crystal, method, remark, result
"cuprite Cu₂O (110) with an orthorhombic BaMgF₄ (010) overlayer, coincidence cell 2", r2SCAN+rVV10, -, W_sep 0.690 J m-2; minimum distance across the interface d_min 1.94 Å; interface dipole barrier -0.454 eV
tetragonal CsAgO (101) with a body-centered cubic Ta (110) overlayer, r2SCAN+rVV10, this method failed a lab check: work of separation, W_sep 2.17 J m-2
Fm-3m SrS(100) on P4/nmm BaHfN2(001), r2SCAN+rVV10, -, W_sep 1.08 J m-2; minimum distance across the interface d_min 2.94 Å; interface dipole barrier 1.70 eV
hexagonal InN (0001)A with a Mn5Si3-type Ti₅Si₃ (0001) overlayer, r2SCAN+rVV10, this method failed a lab check: work of separation, W_sep 4.22 J m-2
Fm-3m K2Pt(110) on Ia-3 Y2O3(110), r2SCAN+rVV10, -, W_sep 1.01 J m-2; minimum distance across the interface d_min 2.57 Å; interface dipole barrier -0.217 eV
fcc Cu (111) with a cubic TmAu (111) overlayer, r2SCAN+rVV10, -, W_sep 2.64 J m-2; minimum distance across the interface d_min 2.58 Å; contact potential Vc -1.27 eV
cubic CrN (100) with a hexagonal MoC (101̄0) overlayer, r2SCAN+rVV10, this method failed a lab check: work of separation, W_sep 3.26 J m-2
hexagonal MoSe₂ (0001) with a cubic Mg₂Si (111) overlayer, r2SCAN+rVV10, -, W_sep 0.489 J m-2; minimum distance across the interface d_min 2.76 Å; interface dipole barrier -1.15 eV